HSE06-D3(BJ)//r2SCAN+rVV10 gives the reaction O-[C3H9Si]* + MoCl5 → O-MoCl4* + [C3H9Si]Cl at a full inhibitor layer of (dimethylamino)trimethylsilane (bound by SiMe3(NMe2) + H* → SiC3H9* + C2H7N; 2.8 per nm²), less one molecule per cell, on amorphous SiO₂ surface bearing 4.1 OH groups per nm² (simulation cell cross-section 1.45 nm²) (remark: not checked against measurements; an unconfirmed saddle; one patch of a glass that a learned potential made; the slab has a lower form) an ETS − E(separated reactants) of 1.17 eV and an Ea from the adsorbed state of 1.98 eV.